First-principles data

crystal	space group	case	method	remark	result
Sr2HfZrO6	P4mm	-	PBE	doubtful	hole mass (harmonic mean over directions) 1.266 m_e
Cu2InAlSe4	I-4	-	PBEsol	doubtful: the gap is so narrow that the bands may be inverted	hole mass (harmonic mean over directions) 0.130 m_e
Al₃In₂As₅	R3m	+2% biaxial strain in the (0001) plane	LAK	-	hole mass (harmonic mean over directions) 0.217 m_e; energy relative to the unstrained cell 8.924 meV/atom; mean in-plane stress, positive in tension 2.762 GPa
PbSi₄C₇	P6̄	-0.75% uniaxial strain along [1-100]	PBE+D3(BJ)	doubtful: the gap is so narrow that the bands may be inverted	hole mass (harmonic mean over directions) 0.107 m_e